Computed values

When W2Mo2STe7 [Cm] is calculated with DFT-LDA (remark: doubtful: it includes the strain energy of another functional's geometry), the formation energy is -0.29 eV per atom.